At the r²SCAN with HSE06 band edges level, the ScNiGa2/InP(100) contact (remark: this method failed its lab check) shows a Schottky barrier Φ_n of 0.34 eV and a Schottky barrier Φ_p of 0.99 eV.
At the r²SCAN+rVV10 level, BeTe(110) (F-43m) on InGaAs2(112) (P-4m2) [zincblende (110)] shows a work of separation per unit interface area of 1.30 J/m², a closest atomic contact across the interface of 2.23 Å and an interface dipole energy of 0.06 eV.